Calculated properties

Calculations on an YAg contact on ZnO(000-1) with r²SCAN yield an interfacial energy of -5.06 J m⁻².
With r2SCAN+rVV10, we obtain for hexagonal PtSb(10-10) deposited on body-centered cubic Na(100) an ideal work of separation of 1.29 J m⁻², a shortest nearest-neighbour distance across the interface of 2.97 Å and a ΔΦ (PtSb relative to Na) of 1.98 eV.